Computed values

diamond cubic Si in Fd-3m, Pt on Si's site next to interstitial O, charge -1, spin 1/2, about Cs symmetry, nucleus: Si with 4 Si at 2.36 to 2.37 Å, 5.92 Å from the atom with the most spin, mean of 2 alike by r2SCAN on HSE06 geometries (remark: sensitive to the k-mesh) => net spin on the atom (in its Voronoi cell) 0.035 electrons